Compound & System & Method & Remark & Infrared intensity (per cell, field normal to the surface) [km/mol] \\
\hline
α-cristobalite SiO$_2$(101) slab bearing 4.9 single silanols (≡Si-OH) per square nanometer of surface & band of the wag of CH2 bonded to C and Mo (mixed with the rock of CH3 bonded to C; one mode per cell) at the reacting site after the step O-MoCl4* + BEt3 → O-MoEtCl3* + BEt2Cl (earlier: MoCl5 binds at O-H and loses Cl as HCl), 1.6 nm² cell & rev-vdW-DF2 & not checked against measurements; the product may have lower forms & 0.6 \\